Calculated properties

Task: estimate the PBEsol result for cubic Cs2PdH6 (space group #225).
Answer: frequency of the lowest Γ-point optical mode (negative values denote imaginary frequencies) 56.94 cm^-1, mean electronic dielectric constant ε∞ 2.901, long-wavelength index of refraction (isotropic average) 1.703 and refractive index difference ne − no 0.000

Task: estimate the PBEsol result for tetragonal PbHgSeTe (space group #99) (fixed PbSnSeTe cell).
Answer: computed bandgap 0.00 eV

Q: What does TPSS give for cubic CsPbBr3 (remark: doubtful: it includes the strain energy of another functional's geometry)?
A: The formation energy from the elements is -1.40 eV/atom.

Task: estimate the PBEsol+D3(BJ) result for C10H8N2O2Te (space group P-1) (remark: doubtful).
Answer: CBM effective mass 3.86 m_0

Q: What does r2SCAN give for cubic Cu6AlGaPtO8 (space group #216)?
A: The formation energy from the elements is -0.92 eV/atom.

Q: What does PBEsol+DMFT give for tetragonal Sc3Rh2Pt (space group #123) ((001)-plane biaxial strain: -3%, cell clamped out of plane)?
A: The computed bandgap is 0.00 eV.

Q: What does PBEsol give for SrGaTaO5 (space group C2/c) (+1.5% uniaxial strain along [010])?
A: The CBM effective mass is 0.63 m_0.

Task: estimate the r2SCAN result for W2Fe3P (space group P63/mmc) (remark: doubtful).
Answer: volume 12.5 Å^3/atom

Task: estimate the PBEsol result for CsLiCdSe2 (space group Cm) (remark: doubtful: it relaxed to a cell whose proportions differ from the given one's by over 8%).
Answer: CBM effective mass 0.21 m_0

Task: estimate the rVV10 result for BiCrCl6 (space group C2).
Answer: magnetic moment per atom 0.38 μB/atom

Task: estimate the PBEsol result for monoclinic AgBi2S3Cl (space group #11) (under biaxial strain of +1% in the (001) plane).
Answer: computed smallest direct gap 1.105 eV

Task: estimate the BLYP result for Ti3Au (space group Pm-3m) (on the lattice of Ti3Cu).
Answer: density of states within about 0.2 eV of the Fermi energy 1.622 states/eV per atom and average electron speed at the Fermi level 1.912 10⁵ m/s